surface reaction AlH(CH₃)₂Cl(ads) + TaCl₄(ads) → Al(CH₃)₂Cl(ads) + TaHCl₄(ads) on Al-terminated Al₃Ta(110) by r²SCAN+rVV10//rev-vdW-DF2 (remark: this method puts whole depositions too far uphill; the program warned about an electronic state) → reaction energy (each species adsorbed separately) 0.07 eV
splitting of surface-bound AlH₂(N(CH₃)₃) into surface-bound AlH₂ and N(CH₃)₃ fragments on the (110) face of tungsten by RPBE//rev-vdW-DF2 (remark: this method puts whole depositions too far uphill) → reaction energy (each species adsorbed separately) 0.78 eV
bare Mo(110) surface, reaction Ti(NMe2)4 → C8H23N4Ti* + H* (by C-H scission; Ti(NMe2)4 = tetrakis(dimethylamido)titanium), 1.12 nm² supercell by r²SCAN+rVV10 (remark: not checked against measurements) → reaction energy (from the separated reactants to the adsorbed products, with the surface annealed) -4.52 eV
amorphous Si3N4 with 4.3 F and 4.3 NH per nm², reaction MoCl5 → MoCl4* + Cl* (opening one of the surface's Si-N bonds), 1.16 nm² cell by optB88-vdW//r²SCAN+rVV10 (remark: not checked against measurements; its edge-sharing tetrahedra may be unusually reactive; one patch of a glass that a learned potential made; the slab has a lower form) → reaction energy (from the separated reactants to the adsorbed products) -0.93 eV